- Al2Ga2Se3STe2 (space group Pm), 2 + 2 superlattice: HSE06 average distance from Al to its 4 nearest neighbors 2.442 Å, average distance from Ga to its 4 nearest neighbors 2.462 Å
- Sc2AlGaN4 (space group Pm), 2 + 2 superlattice: PBEsol average distance from Al to its 4 nearest neighbors 1.921 Å, average distance from Ga to its 4 nearest neighbors 1.960 Å
- GaAlS₂Te (space group Pmm2), 2:2 superlattice: HSE06 average distance from Al to its 4 nearest neighbors 2.364 Å
- Cu2AlGaS4 (space group P2221), 2 + 2 superlattice: HSE06 average distance from Al to its 4 nearest neighbors 2.261 Å